Simulation summary

When TmPaGe2O8 (I-4m2) is calculated with DFT-r2SCAN (remark: 4f levels left out), the formation energy E_f calculated with spin–orbit coupling (SOC) is -2.924 eV atom⁻¹.
When NaMnCrCl6 (P-31c) is calculated with r2SCAN with spin–orbit coupling, the Mn orbital moment for magnetization along the c axis is 0.005 Bohr magnetons and the orbital magnetic moment of manganese with spins along [1 −1 0] is 0.004 Bohr magnetons.
When LaFeNiSi2 (I-4m2) is calculated with r2SCAN with spin–orbit coupling, the magnetocrystalline anisotropy constant is 0.40 MJ/m³ and the E_MCA is 0.21 meV per magnetic atom.
When the 2D heterostructure GaS/BiBrTe is calculated with HSE06 with a spin-orbit shift, the theoretical band gap of BiBrTe is 1.226 eV and the theoretical band gap of GaS is 3.297 eV.